Calculated properties

MS-B86bl predicts that a neutral Al vacancy (site 2 of 2) in Sc4Al3N7 in C2/m (42-atom cell, from the pure elements) (remark: doubtful: it includes the strain energy of another functional's geometry) has a formation energy E_f of 8.02 eV.

PBEsol predicts that a SSc3Se2(100) slab in Immm (7.5 Å film) has a WF of 3.32 eV.

HSE06 gives the (010) surface of ZnInGeAs3 in Cm (6.1 Å film) a computed electronic band gap of 0.71 eV.

r2SCAN gives MgNbZn2 in P4/mmm a mean atomic volume of 16.2 Å³ per atom.

PBEsol gives a V_Cl^× center (2-fold site) in Cl3GeK in P-1 (30-atom cell) a M_tot per cell of 1 μB and a maximum spin magnetic moment on a single atom of 0.292 μB.

CHGNet 0.3.0 (machine-learned potential) predicts that a F6MoNa(001) slab in Fm-3m (8.3 Å film) has an E_surf of 0.09 J/m2.

PBEsol+D3 gives MgLaAgSi2 in I-4m2 an electronic density of states near the Fermi level (within about 0.2 eV) of 0.482 states/eV per atom.

HSE06 predicts that an I_Br center (site 1 of 2) in Br6CsIn2Y in R3 (1 in 18) (remark: doubtful: it includes the strain energy of another functional's geometry) has a substitution energy E_sub of 0.50 eV.

HSE06 predicts that an AlSr(10-10) slab in P6_3/mmc (7.7 Å film) has a computed electronic band gap of 0.00 eV.

r2SCAN gives Ag3Cu2 in R-3m an electronic density of states near the Fermi level (within about 0.4 eV) of 0.279 states/eV per atom.

HSE06 predicts that GeRuSi in P4/nmm has an electronic density of states near the Fermi level (within about 0.2 eV) of 0.157 states/eV per atom.

HISS gives a Ga6ScY2(10-10) slab in P6/mmm (19.0 Å film) (remark: doubtful: it includes the strain energy of another functional's geometry) an E_surf of 1.18 J/m2.

vdW-DF3-opt1 predicts that Y2IrNi3Ga4 in C222 has an electronic density of states near the Fermi level (within about 0.4 eV) of 0.605 states/eV per atom.

r2SCAN gives Y2IrNi3As4 in P-4m2 an electronic density of states near the Fermi level (within about 0.4 eV) of 0.475 states/eV per atom.

PBEsol gives a Li_Pd center in CaPdRhY in F-43m (1 in 8) (remark: doubtful) a substitution energy E_sub of 1.15 eV.

r2SCAN+rVV10 gives an Al4Cu2Ti3(001) slab in C2/m (13.5 Å film) an electronic density of states near the Fermi level (within about 0.2 eV) of 0.515 states/eV per atom.